Simulation summary

monoclinic PtSnTe$_{4}$ (space group P2/m, No. 10); rev-vdW-DF2; V/N: 29.1 A^3/atom
Zr2GeSiO8 (space group P3m1); rigid-ion Morse (force field); V/N: 25.0 A^3/atom
trigonal Al$_{2}$Zn$_{2}$S$_{5}$ (space group P$\bar{3}$m1, No. 164); PET-OMat-S+D3(BJ) (machine-learned potential); V/N: 17.1 A^3/atom
triclinic V$_{4}$NiSr$_{5}$O$_{14}$ (space group P1, No. 1); PBE+U; V/N: 14.0 A^3/atom
trigonal HfSSe (space group P3m1, No. 156); optB88-vdW; V/N: 23.9 A^3/atom
orthorhombic TiAg$_{2}$BaSe$_{4}$ (space group I222, No. 23), biaxial ε$_{∥}$ = -2%, (010) plane; GGA-PBEsol; V/N: 25.6 A^3/atom
Mo2S3Se (space group P21/m), +1.5% uniaxial strain along [010]; PBE+D3(BJ); V/N: 18.1 A^3/atom
orthorhombic WSnO$_{5}$ (space group Amm2, No. 38); SevenNet-0 (machine-learned potential); V/N: 14.6 A^3/atom